{"formula": "LiAl", "sg": "#227", "case": "interstitial Li (Li_{i})", "xc": "r2SCAN + transition-state theory with r2SCAN vibrations", "remark": "this method missed its lab check on diffusion in compounds; the barrier is too low for transition-state theory", "log₁₀ of the defect's own diffusivity (cm²/s, not multiplied by defect concentration) at 300 °C": -3.8}
{"formula": "TiSi", "sg": "Pnma", "case": "Ti vacancy", "xc": "RPBE + transition-state theory with r2SCAN vibrations", "remark": "the same calculation in r2SCAN missed its lab check on diffusion in compounds", "log₁₀ of the defect's own diffusivity parallel to a (cm²/s, not multiplied by defect concentration) at 300 °C": -29.2}
{"formula": "YSi", "sg": "Cmcm", "case": "Y on Si's site paired with one Si vacancy", "xc": "r2SCAN + transition-state theory with r2SCAN vibrations", "remark": "this method missed its lab check on diffusion in compounds; uses lower magnetic states in which it wasn't relaxed", "log₁₀ of the defect's own diffusivity parallel to a (cm²/s, not multiplied by defect concentration) at 300 °C": -30.6}
{"formula": "Al2Lu", "sg": "#227", "case": "complex of one Al atom on an Lu site and one Lu vacancy", "xc": "PBEsol + transition-state theory with r2SCAN vibrations", "remark": "the same calculation in r2SCAN missed its lab check on diffusion in compounds", "log₁₀ of the defect's own diffusivity (cm²/s, not multiplied by defect concentration) at 300 °C": -13.0}
{"formula": "CoSi2", "sg": "#225", "case": "complex of one Co atom on an Si site and one Si vacancy", "xc": "r2SCAN + transition-state theory with r2SCAN vibrations", "remark": "this method missed its lab check on diffusion in compounds; its lowest form is 2 × Si vacancy plus Co interstitial; the vibrations may not be converged with the k-points; a lower path may exist", "log₁₀ of the defect's own diffusivity (cm²/s, not multiplied by defect concentration) at 300 °C": -15.9}
{"formula": "the Ta adatom on Si-terminated C40 TaSi2(10-11)", "case": "top atoms shifted to the lowest form found in the cut's own cell", "xc": "PBEsol + transition-state theory with r2SCAN vibrations", "remark": "the same calculation in r2SCAN missed its lab check on pure metals' adatoms; its lowest form is Ta on Si's site plus Si adatom; a lower path may exist", "base-10 logarithm of the defect diffusion coefficient (cm²/s) across [010] at 300 °C": -15.8, "log₁₀ δD (surface mass transport, cm³/s, 100 °C, across [010], stoichiometric)": -50.1, "log₁₀ δD (surface mass transport, cm³/s, 300 °C, across [010], stoichiometric)": -36.0, "log₁₀ δD (surface mass transport, cm³/s, 400 °C, across [010], stoichiometric)": -32.1}
{"formula": "HfAl", "sg": "Cmcm", "case": "Hf-Al divacancy", "xc": "PBEsol + transition-state theory with r2SCAN vibrations", "remark": "the same calculation in r2SCAN missed its lab check on diffusion in compounds; a lower path may exist", "base-10 logarithm of the b-axis defect diffusivity in cm²/s at 300 °C": -20.7}
{"formula": "Hf2Si", "sg": "I4/mcm", "case": "interstitial Si", "xc": "RPBE + transition-state theory with r2SCAN vibrations", "remark": "the same calculation in r2SCAN missed its lab check on diffusion in compounds", "log10(D_defect,c / cm² s⁻¹) at 300 °C": -6.6}
{"formula": "the Al adatom on Al/Ru-terminated Os2Al3-type Ru2Al3(110)", "case": "ideal cut", "xc": "PBEsol + transition-state theory with r2SCAN vibrations", "remark": "the same calculation in r2SCAN missed its lab check on pure metals' adatoms; a lower path may exist; this ideal face wouldn't be stable in equilibrium; uses lower magnetic states in which it wasn't relaxed", "base-10 logarithm of the defect diffusion coefficient (cm²/s) across [-110] at 300 °C": -22.0}
{"formula": "Al3Ta", "sg": "#139", "case": "V_AlV_Ta, Al3Ti-type structure", "xc": "PBEsol + transition-state theory with r2SCAN vibrations", "remark": "the same calculation in r2SCAN missed its lab check on diffusion in compounds; a lower path may exist", "log10 D_defect (cm²/s) at 300 °C, in-plane (⊥ c)": -22.2}
{"formula": "W", "sg": "#229", "case": "single vacancy (VW)", "xc": "r2SCAN + transition-state theory with r2SCAN vibrations", "remark": "this method missed its lab check on diffusion in compounds, but not in pure metals", "log₁₀ of the defect's own diffusivity (cm²/s, not multiplied by defect concentration) at 300 °C": -18.1}
{"formula": "the Cu adatom on Al/Cu-terminated D513 Cu2Al3(10-10)", "case": "ideal cut, lowest-energy termination", "xc": "PBEsol + transition-state theory with r2SCAN vibrations", "remark": "the same calculation in r2SCAN missed its lab check on pure metals' adatoms; its lowest form is Cu on Al's site plus Al adatom; a lower form of the defect may exist; this ideal face wouldn't be stable in equilibrium", "lg D_defect (D in cm²/s, 300 °C, along [010])": -10.2, "log10(δD_s / cm³ s⁻¹) at 100 °C along [010], stoichiometric crystal": -26.5, "log10(δD_s / cm³ s⁻¹) at 300 °C along [010], stoichiometric crystal": -20.6, "log10(δD_s / cm³ s⁻¹) at 400 °C along [010], stoichiometric crystal": -19.0}
{"formula": "AuAl", "sg": "#11", "case": "interstitial Au (Au_{i}), unit cell angle β = 92°", "xc": "RPBE + transition-state theory with r2SCAN vibrations", "remark": "the same calculation in r2SCAN missed its lab check on diffusion in compounds", "log₁₀(D_def/(cm² s⁻¹)) at 300 °C across (100)": -8.6}
{"formula": "the Al vacancy on La-terminated C15 Al2La(331)", "case": "ideal cut, lowest-energy termination", "xc": "RPBE + transition-state theory with r2SCAN vibrations", "remark": "the same calculation in r2SCAN missed its lab check on pure metals' adatoms; this ideal face wouldn't be stable in equilibrium", "lg D_defect (D in cm²/s, 300 °C, along [-110])": -10.1, "log10(δD_s / cm³ s⁻¹) at 100 °C along [-110], stoichiometric crystal": -29.2, "log10(δD_s / cm³ s⁻¹) at 300 °C along [-110], stoichiometric crystal": -22.3, "log10(δD_s / cm³ s⁻¹) at 400 °C along [-110], stoichiometric crystal": -20.3}
{"formula": "Al_ad on fcc Al(311)", "case": "unreconstructed surface", "xc": "RPBE + transition-state theory with an assumed prefactor", "remark": "the same calculation in r2SCAN missed its lab check; no saddle was resolved above the path's highest minimum; the saddle point is unconfirmed", "lg D_defect (D in cm²/s, 300 °C, along [0-11])": -5.0, "lg(δD) for surface mass transport along [0-11], δD in cm³/s, T = 100 °C": -17.2, "lg(δD) for surface mass transport along [0-11], δD in cm³/s, T = 300 °C": -14.9, "lg(δD) for surface mass transport along [0-11], δD in cm³/s, T = 400 °C": -14.3}
{"formula": "Al3Ni", "sg": "#62", "case": "Ni monovacancy (VNi)", "xc": "r2SCAN + transition-state theory with r2SCAN vibrations", "remark": "this method missed its lab check on diffusion in compounds; a lower path may exist", "log₁₀ of the defect's own diffusivity parallel to a (cm²/s, not multiplied by defect concentration) at 300 °C": -23.7}
{"formula": "Au adatom on Al-terminated fluorite AuAl2(111)", "case": "unreconstructed surface, lowest-energy termination", "xc": "r2SCAN + transition-state theory with r2SCAN vibrations", "remark": "this method missed its lab check on pure metals' adatoms; this ideal face wouldn't be stable in equilibrium", "decimal logarithm of the defect diffusivity in cm²/s at 300 °C": -9.5, "log10 of the surface diffusion coefficient for mass transport times layer thickness, δD_s in cm³/s, at 100 °C for the stoichiometric crystal": -25.4, "log10 of the surface diffusion coefficient for mass transport times layer thickness, δD_s in cm³/s, at 300 °C for the stoichiometric crystal": -20.2, "log10 of the surface diffusion coefficient for mass transport times layer thickness, δD_s in cm³/s, at 400 °C for the stoichiometric crystal": -18.8}
{"formula": "ZrAl", "sg": "Cmcm", "case": "Zr-Al divacancy", "xc": "RPBE + transition-state theory with r2SCAN vibrations", "remark": "the same calculation in r2SCAN missed its lab check on diffusion in compounds; a lower path may exist", "log₁₀ of the defect's own diffusivity parallel to a (cm²/s, not multiplied by defect concentration) at 300 °C": -9.5}
{"formula": "Al3Ti", "sg": "I4/mmm", "case": "Al vacancy, D022 structure", "xc": "RPBE + transition-state theory with r2SCAN vibrations", "remark": "the same calculation in r2SCAN missed its lab check on diffusion in compounds", "log10 D_defect (cm²/s) at 300 °C, in-plane (⊥ c)": -8.7}
{"formula": "CuAl", "sg": "#12", "case": "Al monovacancy (VAl), unit cell angle β = 125°", "xc": "PBEsol + transition-state theory with r2SCAN vibrations", "remark": "the same calculation in r2SCAN missed its lab check on diffusion in compounds; its lowest form is Cu vacancy plus Cu on Al's site; the path runs obliquely to this direction", "log10(D_defect,c / cm² s⁻¹) at 300 °C": -11.6}
{"formula": "Al vacancy on Al-terminated L12 Al3Sc(110)", "case": "unreconstructed surface, lowest-energy termination", "xc": "r2SCAN + transition-state theory with r2SCAN vibrations", "remark": "this method missed its lab check on pure metals' adatoms", "base-10 logarithm of the defect diffusion coefficient (cm²/s) across [001] at 300 °C": -12.9, "log₁₀ δD (surface mass transport, cm³/s, 100 °C, across [001], stoichiometric)": -32.3, "log₁₀ δD (surface mass transport, cm³/s, 300 °C, across [001], stoichiometric)": -24.4, "log₁₀ δD (surface mass transport, cm³/s, 400 °C, across [001], stoichiometric)": -22.2}
{"formula": "Si surface vacancy on CrB-structured ZrSi(001) with mixed Si–Zr termination", "case": "unreconstructed surface", "xc": "RPBE + transition-state theory with r2SCAN vibrations", "remark": "the same calculation in r2SCAN missed its lab check on pure metals' adatoms; may depend on the cell's size; this ideal face wouldn't be stable in equilibrium", "lg D_defect (D in cm²/s, 300 °C, along [100])": -11.1, "log10(δD_s / cm³ s⁻¹) at 100 °C along [100], stoichiometric crystal": -45.7, "log10(δD_s / cm³ s⁻¹) at 300 °C along [100], stoichiometric crystal": -33.0, "log10(δD_s / cm³ s⁻¹) at 400 °C along [100], stoichiometric crystal": -29.4}
{"formula": "Al5Mo", "sg": "#167", "case": "interstitial Al (Al_{i})", "xc": "PBEsol + transition-state theory with r2SCAN vibrations", "remark": "the same calculation in r2SCAN missed its lab check on diffusion in compounds", "log10 D_defect (cm²/s) at 300 °C, in-plane (⊥ c)": -4.1}
{"formula": "Al adatom on Al-terminated θ-CuAl2(211)", "case": "unreconstructed surface, lowest-energy termination", "xc": "PBEsol + transition-state theory with r2SCAN vibrations", "remark": "the same calculation in r2SCAN missed its lab check on pure metals' adatoms; this ideal face wouldn't be stable in equilibrium", "lg D_defect (D in cm²/s, 300 °C, along [-111])": -7.3, "log10(δD_s / cm³ s⁻¹) at 100 °C along [-111], stoichiometric crystal": -21.1, "log10(δD_s / cm³ s⁻¹) at 300 °C along [-111], stoichiometric crystal": -16.8, "log10(δD_s / cm³ s⁻¹) at 400 °C along [-111], stoichiometric crystal": -15.6}